| compound | symmetry | system | functional | ionization potential [eV] |
|---|---|---|---|---|
| ordered SrSe$_{0.8}$Te$_{0.2}$ | I4/m | (100) face, 5.0 Å film | HSE12s+SOC | 4.9 |
| In$_3$Al$_2$P$_4$As | Imm2 | (010) face, 6.1 Å film | r²SCAN | 5.3 |
| ordered W$_{0.4}$Mo$_{0.6}$Se$_2$ | - | substitutional phosphorus impurity at the selenium site (site 2 of 5) in a sheet, 1 in 20 | TASK | 5.2 |
| Rb$_4$IrO$_4$ | C2/m | (010) face, 12.9 Å film | HSE | 3.9 |
| K$_2$Cd$_3$SnP$_4$ | Cm | (010) face, 8.6 Å film | BEEF-vdW | 4.4 |
| ordered Si$_{0.5}$Sn$_{0.5}$ | P4$_3$22 | (001) face, 4.5 Å film, hydrogen-capped | LAK | 5.7 |
| Hf3Zr2S4Se6 | Cm | sheet, 1 layer | HSE06+D3 | 6.3 |
| KFeCl4 | P21/c | (001) surface, 4.9 Å film | HSEsol | 8.5 |
| InGa$_2$Al$_3$P$_6$ | C2 | (100) face, 17.6 Å film | MS-PBEl | 5.7 |
| MgH$_2$OCl$_2$ | Pnma | (100) face, 13.2 Å film | TASK | 7.8 |
| Hg2ZnTe3 | P3m1 | (11-20) surface, 6.7 Å film | DFT-LDA | 5.3 |
| Cs$_2$Sb$_2$Al$_2$O$_7$ | P-3m1 | (10-11) face, 8.7 Å film | rSCAN | 4.6 |